First-principles data

We ran optB88-vdW//rev-vdW-DF2 on the surface reaction MoCl4* + SiCl3* ⟶ MoCl3* + SiCl4* on the Si-terminated tetragonal MoSi2(112) slab (remark: the same calculation in rev-vdW-DF2 missed its lab check; the surface itself rearranges; only an estimate, as no saddle converged) and found that its activation energy E_a (reference: reactants adsorbed separately) is 1.18 eV.

When an O atom (bonded to 1 In, 1 Ga and 2 Zn; 3.21 Å from the defect) at an O vacancy holding one H (charge +1; as H on metal; the missing O was bonded to 2 In and 1 Ga; nearest metals In at 2.0 Å, In at 2.2 Å, Ga at 2.9 Å, Ga at 3.1 Å and Zn at 3.2 Å) in InGaZnO4 in a low-density amorphous state at 5.53 g/cm³ is calculated with HSE06 on r2SCAN geometries (remark: such values missed their lab check; a learned potential made the glass), the oxygen-17 quadrupolar coupling C_Q is -2.70 MHz.

When P42/nmc-phase ZrO2 with 6.25% La and 3.12% Si cation substitution, compensated by vacancies on 1.56% of the O sites (stress-free, Zr29La2SiO63 SQS supercell, one configuration) is calculated with LDA (remark: the same calculation in r2SCAN+rVV10 missed its lab check), the mean static k value at fixed strain is 33.2, the lowest eigenvalue of the clamped static dielectric tensor is 23.4, the intermediate principal value of the clamped static dielectric tensor is 37.6 and the maximum principal value of the clamped static dielectric tensor (constant strain) is 38.6.

When the band of the antisymmetric stretch of H bonded to Ge and Si (one mode per cell) at the reacting site after the step H* + H* → H2(g) (with both atoms from the first of two neighbouring top atoms that aren't dimerised (SiH-H and GeH-H); each site atom also has an outer H) on Si(001)-2x1 with a chemisorbed H layer (supercell cross-section 2.4 nm²) is calculated with r2SCAN+rVV10 (remark: the product may have lower forms), the harmonic wavenumber is 1487 cm⁻¹ and the ω_harm (D in place of H) is 1053 cm⁻¹.

When rutile-type TiO2 with 1 Al and 1 Ta substituted on the Ti sublattice per 8-formula-unit cell (most stable configuration found, (001)-oriented film, -2% in-plane biaxial strain, Cm symmetry, axes of the ideal rutile cell, a ≤ b) is calculated with PBEsol on r2SCAN+rVV10 geometries (remark: not checked against measurements), the mean Born effective charge Z*_aa of Ta is 7.28 e, the average Z*_bb(Ta) is 7.28 e, the average Born effective charge of Ta along the c axis is 8.53 e, the mean Born effective charge Z*_aa of O is -3.01 e, the average Z*_bb(O) is -3.01 e and the average Born effective charge of O along the c axis is -3.39 e.

We ran PBE0-D3(BJ)/SMD//B3LYP-D4 with 12 explicit outer waters on [Ru(H2O)6]³⁺(aq) + CH5N(aq) ⇌ [Ru(CH5N)(H2O)5]³⁺(aq) + H2O (ligand, in any protonation state: methylamine) (remark: the same calculation in ωB97M-V/SMD missed its lab check; the method's mean absolute error on like measurements is 2.2 log units) and found that its log₁₀ K_bind (25 °C) is 11.3.

When Se at the fcc Cu Σ5 (210)[001] symmetric tilt GB (one impurity atom per 0.86 nm²) is calculated with PBEsol (remark: only its sign in r2SCAN was checked against measurements), the change in Griffith work of interfacial separation per solute atom (Rice-Wang, negative if embrittling), solute at the energetically preferred site on either fracture surface is -1.78 eV.

We ran PBEsol on the band of the bend of OH bonded to two Ga (mixed with the bend of OH bonded to Ga; the 5th highest in wavenumber of 6 such; 5 modes per cell) on hydroxylated β-Ga2O3(010) bearing 5.8 terminal OH and 5.8 μ-OH per nm² (supercell cross-section 1.4 nm²) (remark: such values missed their lab check in r2SCAN+rVV10) and found that its harmonic freq. (intensity-weighted avg.) is 957 cm⁻¹.

When butanethiol adsorbed on chlorinated monoclinic HfO2(-111) slab with a terminal Cl density of 2.3 nm⁻² and a bridging Cl density of 6.9 nm⁻² (simulation cell cross-section 1.31 nm²) is calculated with r2SCAN+rVV10 (remark: includes the strain of a crowded layer), the closest H···Cl contact, H of the molecule to Cl of the surface is 2.56 Å and the net Bader charge on the adsorbed molecule is 0.03 e.

When the reaction Ru(tmm)(CO)3 → Ru(tmm)(CO)2* + CO (Ru(tmm)(CO)3 = tricarbonyl(trimethylenemethane)ruthenium) at a full inhibitor layer of HCOOH (bound by HCOOH + OH* → CHO2* + H2O; 4.1 per nm²) on amorphous SiO2 with 4.1 OH per 100 Å² of surface (simulation cell cross-section 1.45 nm²) is calculated with r2SCAN+rVV10 (remark: not checked against measurements; one patch of a glass that a learned potential made; the separated products may be too high; the slab has a lower form), the ΔE_r for non-interacting reactants going to non-interacting products is 1.42 eV.

We ran r2SCAN on HSE06 geometries on La on Zr's site in monoclinic ZrO2 [P21/c] (charge +1, spin 1, about C1 symmetry, nucleus: O with 2 Zr at 2.05 to 2.24 Å, 1 O at 2.29 Å and 1 La at 2.36 Å, with the most spin, mean of 2 alike) (remark: a lower, rearranged state exists) and found that its quadrupolar coupling constant χ of oxygen-17 is -7.67 MHz and its local spin population from Voronoi analysis is 0.466 electrons.

When a Si atom (bonded to 3 O at 1.62 to 1.66 Å and 1 Si at 2.55 Å; 1.4 Å from the defect's centre; 5.1 Å into the amorphous SiO2 from the interface) at an O vacancy (charge 0; 3.8 Å into the amorphous SiO2 from the interface) in a stack of SiO2-on-silicon system with (111) substrate orientation is calculated with PBEsol ΔSCF on HSE06 geometries (remark: atoms' shifts narrowly missed their lab check; one small model of the interface; the frozen core made Si's shifts 12% too large in test molecules; includes this model's interface dipole), the Si 2p core-level shift relative to the mean binding energy inside defect-free Si is 3.11 eV, the initial-state term of the Si 2p XPS chemical shift, measured from the mean peak position within the Si layer of the defect-free model is 1.48 eV and the total minus initial-state Si 2p binding energy shift, both relative to the interior average of the defect-free Si is 1.63 eV.

When a free-standing (111) film of 5 cation layers cut from polar orthorhombic (Pca21) Hf0.5Zr0.5O2 (polar axis c, Hf and Zr in alternate planes, with 1 × (O added as a peroxide) on each face per 45 Å² cell) is calculated with one-shot HSE06 on r2SCAN+rVV10 orbitals and geometries (remark: this method missed its lab check; the k-mesh can miss a band edge), the ionisation energy I from bulk E_v at the surface with positive bound charge is 7.25 eV and the ionisation energy from the bulk band edge (polarisation's negative face) is 9.14 eV.

We ran PBE0-D3(BJ) on the gas-phase reaction SiH2(NHtBu)2 → SiH2(NH2)(NHtBu) + Me2C=CH2 and found that its imaginary frequency of the transition state (absolute value) is 898 cm⁻¹, its TS C-H bond distance (cleaving bond) is 1.752 Å, its TS N-C bond distance (cleaving bond) is 1.619 Å and its forming N-H bond length in the transition state is 1.119 Å.

When a neutral missing N atom in TiAlN2 [No. 141] (ordered alloy) is calculated with RPBE on r2SCAN geometries (remark: not checked against measurements), the E_form vs. N2 is 3.10 eV.

When H2 adsorbed on a full inhibitor layer of acetic acid (bound by AcOH + OH* → C2H3O2* + H2O; 3.9 per nm²) on amorphous Ta2O5 with 4.7 OH per 100 Å² of surface (1.27 nm² surface unit cell, gas-phase pressure of 10 Pa) is calculated with transition-state theory on r2SCAN+rVV10 (remark: this method missed its lab check on layers' densities and losses; one patch of a glass that a learned potential made; the reference surface relaxed to a lower form; the slab has a lower form), the log10 of the equilibrium site occupancy (fraction of sites) by the intact molecule at 250 °C, neglecting reactions is -7.7.

We ran transition-state theory on r2SCAN+rVV10 on butanethiol adsorbed on clean W(110) (simulation cell cross-section 1.13 nm²) and found that its Arrhenius E_des for intact molecular desorption at 250 °C is 2.08 eV, its log10 of the pre-exponential factor for molecular desorption in s⁻¹ at 250 °C is 18.3, its log10 of the rate coefficient for molecular desorption in s⁻¹ at 150 °C is -6.5, its log10 of the rate coefficient for molecular desorption in s⁻¹ at 250 °C is -1.8, its log10 of the rate coefficient for molecular desorption in s⁻¹ at 350 °C is 1.4 and its log10 of the rate coefficient for molecular desorption in s⁻¹ at 450 °C is 3.7.

When H⁺ fragment ion production via e⁻ + Ge2H4 → GeH2GeH + H⁺ + 2e⁻ in the gas phase (parent molecule: digermene) is calculated with CCSD(T)//ωB97X-D3(BJ) (remark: not checked against measurements), the 0 K thermochemical threshold energy is 16.59 eV.

When the aqueous conversion of [Ge(C2H2O3)(OH)2(H2O)] (trigonal bipyramidal, singlet, ligand bound by 1 alcohol O and 1 carboxyl O) to [Ge(C2H3O3)(OH)3(H2O)] (trigonal bipyramidal, singlet, ligand bound by 1 carboxyl O, protonated at alcohol O) (balanced by liquid water; ligand, in any protonation state: glycolate) is calculated with ωB97M-V/SMD//B3LYP-D4 with no outer waters (remark: not checked against measurements), the ΔG⦵ at 25 °C is 23.1 kJ mol⁻¹.

When an excess Na atom in non-crystalline CaMgSi2O6 (defect charge +1, ensemble average over cells) is calculated with RPA on r2SCAN's orbitals (remark: not checked against measurements; a learned potential made the glass; from 1 of 2 cells), the change in the 10 Å migration barrier from the lowest site, relative to r2SCAN is -0.02 eV.

When the gas-phase dissociation BMe(OH)⁺ → B(OH) + CH3⁺ is calculated with ωB97M-V//ωB97X-D3(BJ) (remark: not checked against measurements), the E_diss at 0 K is 5.98 eV.

When the recoil ejection of NH from the surface of β-Si3N4(0001) with 6.0 Si-H and 6.0 NH per nm² (recoil group: whole NH, direction: outward normal, N-Si bonds to surface: 2, depth of group's N below highest atom: 1.22 Å, cell: 1.50 nm², temperature: 0 K) is calculated with PBEsol on r2SCAN geometries (remark: not checked against measurements), the energy required to fully detach neutral NH without re-optimisation of either fragment is 7.65 eV.

We ran r2SCAN on SiGe (F-43m) with a substitutional bismuth concentration of 1.5×10²¹ cm⁻³ (6.25% of the germanium sublattice) (ordered alloy, periodic dopants in charge state q = 0, undoped lattice parameters from r2SCAN, w/o SOC) (remark: the same calculation in HSE06 missed its lab check; the sampled k-points may miss some valleys) and found that its electron effective mass from the plasma frequency is 0.387 m0 and its bare free-carrier plasmon energy is 2.29 eV.

When the reaction [C4H9S]* + Hf(NMe2)4 → NMe2* + [C4H9S]Hf(NMe2)3 (Hf(NMe2)4 = tetrakis(dimethylamido)hafnium) at a full inhibitor layer of butanethiol (bound by BuSH → C4H9S* + ½ H2; 5.6 per nm²), less one molecule per cell, on clean TiN(100) (simulation cell cross-section 1.78 nm²) is calculated with r2SCAN+rVV10 (remark: not checked against measurements; from a constrained structure, not a true saddle; its electronic state is in doubt; the reference layer relaxed to a lower form), the transition-state energy relative to the adsorbed state is 3.19 eV.